Calculated properties

According to GFN1-xTB (tight binding), In4GaP4As [Imm2] (remark: without LO-TO splitting) has a highest zone-center phonon of 356 cm-1. At the r2SCAN level, Ga2AlAs3 [Pmm2] (remark: without LO-TO splitting) shows a highest zone-center phonon of 372 cm-1. At the PET-MAD-S 1.6 (machine-learned potential) level, KC2N2Br [C2/m] (remark: without LO-TO splitting) shows a highest zone-center phonon of 2179 cm-1. At the PET-OMAD-S (machine-learned potential) level, SrPdAs [P63/mmc] (on the lattice of SrPdP) (remark: without LO-TO splitting) shows a highest zone-center phonon of 293 cm-1. At the PET-MAD-S 1.6 (machine-learned potential) level, Mo2O3 [R-3c] (+1% uniaxial strain along [11-20]) (remark: without LO-TO splitting) shows a highest zone-center phonon of 658 cm-1. According to MACE-MPA-0 (machine-learned potential), RuB2 [Pmmn] (remark: without LO-TO splitting) has a highest zone-center phonon of 688 cm-1. According to r2SCAN, MnSiO3 [R-3] (+1.6% biaxial strain in the (0001) plane) (remark: without LO-TO splitting) has a highest zone-center phonon of 776 cm-1. According to r2SCAN, Ba2AuP [Fm-3m] (remark: without LO-TO splitting) has a highest zone-center phonon of 139 cm-1. At the PET-OMat-S (machine-learned potential) level, Sc2AuAg3 [P4mm] (remark: without LO-TO splitting) shows a highest zone-center phonon of 217 cm-1. At the PET-OMat-S (machine-learned potential) level, KLiO [P4/nmm] (remark: without LO-TO splitting) shows a highest zone-center phonon of 548 cm-1. At the r2SCAN level, Pb2HfTiO6 [Imm2] (remark: without LO-TO splitting) shows a highest zone-center phonon of 797 cm-1. At the PET-OMAD-S (machine-learned potential) level, LaZrSi [P4/nmm] (remark: without LO-TO splitting) shows a highest zone-center phonon of 273 cm-1.